DFT results

[r2SCAN+rVV10] triclinic O7P4S in P-1, #2: self-trapping energy for holes = 0.633 eV, STH level depth = 1.90 eV